Simulation summary

formula; symmetry; theory; volume [Å³/atom]
rhombohedral AsKPd2; R-3m; r²SCAN; 26.2